Computed values

Task: estimate the PBEsol result for ScHfZrZn3 (I4/mmm, no. 139).
Answer: DOS near EF (about ±0.4 eV) 0.715 states/eV per atom and mixing enthalpy with respect to P4/mmm ScZr2Zn3 and P4/mmm ScHf2Zn3 0.106 meV atom⁻¹